gaseous PbF2, name: lead difluoride
functional: binary-encounter-Bethe (BEB) theory on Hartree-Fock orbitals with an ωB97M-V threshold
remark: not checked against measurements; too low, as an outer core shell is left out
kiz (Maxwellian, Te = 2 eV): 4.4e-17 m³/s
kiz (Maxwellian, Te = 3 eV): 5.1e-16 m³/s
kiz (Maxwellian, Te = 5 eV): 4.4e-15 m³/s
kiz (Maxwellian, Te = 10 eV): 2.8e-14 m³/s

a Si dangling bond (backed by two C and one N) near the interface of nitrided SiO2 on 4H-SiC(11-20), 0.6 Å into the 4H-SiC from interface 2, total charge -1, reaction: Si-H → H in one of that atom's back bonds
functional: HSE06
remark: one path at one site in one model; the bonds that change differ from those named; this method missed its lab check
backward barrier: 0.33 eV

gaseous Hf(OMe), name: methoxohafnium
functional: ωB97X-D3(BJ)
net Hirshfeld charge on the Hf atom: 0.17 e
q_Hirshfeld(OMe): -0.17 e
spin population (Hirshfeld) of the hafnium atom: 1.00
Hirshfeld spin pop. on OMe: 0.00

gas-phase ion-pair formation e⁻ + Hacac → CH3C(O)CHC(CH2)OH⁺ (rearranged) + H⁻ + e⁻, parent molecule: acetylacetone (enol)
functional: r²SCAN-D4//ωB97X-D3(BJ)
remark: not checked against measurements
thermochemical threshold Eth(0 K): 11.55 eV

(110)-oriented TiO₂/HfO₂ superlattice in the rutile structure, 2 and 2 cation planes in turn, stress-free, space group P-1
functional: DD-PBE0 on r²SCAN+rVV10 geometries
remark: not checked against measurements
calculated band gap: 3.97 eV

InCl3 adsorbed on bare Ge(100), with buckled dimers (p(2×2)), coverage 0.78 per nm², intact
functional: HSE06-D3//r²SCAN+rVV10
remark: the same calculation in r2SCAN+rVV10 missed its lab check; partly dissociated, with a bond stretched by over 18%; counts from the monomer, though the vapour can be largely dimers; at best metastable, as a reacted form is lower in r2SCAN+rVV10
energy of adsorption, negative when adsorption is favorable: -2.85 eV

Hf(NMe2)4 adsorbed on bare monoclinic HfO2(-111), coverage 0.76 per nm², intact
functional: HSE06-D3//r²SCAN+rVV10
remark: not checked against measurements
energy of adsorption, negative when adsorption is favorable: -4.05 eV

bare GaN (101̄0) slab subjected to −3.0% in-plane strain, neutral Al atom on Ga's site, 1.24 nm² cell
functional: rev-vdW-DF2//r²SCAN+rVV10
remark: r2SCAN+rVV10 missed its lab check
surface segregation energy from the 6th atomic layer, negative if favorable: 0.40 eV
energy change on moving the atom from the sixth layer to the second layer: -0.05 eV
ΔE_seg(L6→L3), negative for favourable segregation: 0.03 eV
ΔE(6→4), negative when favorable: 0.01 eV

H_i in a-In-Zn-O (In:Zn = 5:1), 174-atom sample no. 6
functional: r2SCAN
remark: a learned potential made the glass; not checked against measurements
site-averaged energy over all O sites above the lowest-energy form found, q = +1: 0.92 eV
std. dev. of E over all O sites, charge state +1: 0.34 eV

H₂S adsorbed at the fluorinated (0001) face of α-Al₂O₃, 15.3 bridging F per square nanometre, coverage 0.73 per nm², intact
functional: r²SCAN+rVV10
adsorption-induced deformation energy of the surface: 0.00 eV
adsorbate deformation energy: 0.00 eV
interaction energy of the strained adsorbate and surface in the distortion/interaction analysis: -0.15 eV
ΔEc,nl on adsorption (nonlocal dispersion term): -0.10 eV
ΔZPE of adsorption: 0.03 eV
highest adsorbate harmonic frequency: 2718 1/cm

amorphous SiO₂ with 4.1 OH/nm², tetrakis(dimethylamido)zirconium adsorbed, 1.45 nm² cell
functional: optB88-vdW//r²SCAN+rVV10
remark: not checked against measurements; one patch of a glass that a learned potential made; the slab has a lower form
adsorption energy of the intact molecule, negative when bound: -1.56 eV

3C-SiC, Ir_Si, charge +1, no free-carrier scattering
functional: PBEsol (partly with r²SCAN force constants) + T-matrix and Boltzmann transport
remark: the same calculation in r2SCAN missed its lab check on dopants that give free carriers; the defect's scattering is probably a little low; from a small supercell, whose images affect the defect strongly
defect concentration nd that lowers κL by 10% at 300 K: 1.8e+18 cm^-3
defect concentration nd that lowers κL by 50% at 300 K: 3.9e+19 cm^-3

H-covered Si₀.₅Ge₀.₅(100) surface (2×1, 1 H on each dimer atom), etch step F2(g) → F (on the site's neighbour Ge) + F (on the site's neighbour Ge), with the surface's Ge-Ge parted (the first reaction of F2 near the Si-Ge back bond of (*Ge)(*GeH)(*Si)SiH), at a site with one Si that starts bonded to H at 1.49, Si at 2.36, Ge at 2.40 and Ge at 2.45 Å, 1.22 nm² cell
functional: r²SCAN+rVV10
remark: its k-points omit Γ, so the gap may be too wide; one random arrangement of the alloy
calculated Eg of the thin slab before reaction, surface states included: 1.68 eV
calculated bandgap of the thin slab with surface states in the adsorbed-product configuration: 0.16 eV

amorphous oxide with a metal composition of In:Ga:Zn = 4:2:3, In atom (bonded to 6 O; 3.84 Å from the defect) at interstitial H (charge -1; as H on metal; nearest metals Zn at 1.6 Å, In at 2.1 Å, In at 2.9 Å, In at 3.0 Å and In at 3.1 Å)
functional: HSE06 on r²SCAN geometries
remark: such values missed their lab check, which had only other elements; a learned potential made the glass; usually not the lowest form at this charge
¹¹⁵In quadrupole coupling C_Q (eQV_zz/h): -187 MHz

first intermediate of In–Sb bond scission in In(OH)₂(H₂O)-SbH₂ (InSb cluster model) by H₃PO₄ in water, 3 further explicit waters, etchant at 1 mol/L, a path on which the metal first binds the new group; at this point: with the bond whole and a new group other than water on the metal
functional: B3LYP-D4/C-PCM
In–Sb(leaving group) distance: 2.770 Å

hydrogen interstitial in a-Ga₂O₃, 180-atom sample no. 3, Fermi level at the conduction band minimum, against ½H2
functional: HISS
remark: a learned potential made the glass; not checked against measurements; includes a lasting rearrangement of the glass
energy of formation at the most favourable site as a hydroxyl group with two neighbouring trapped electrons (charge -1): -0.27 eV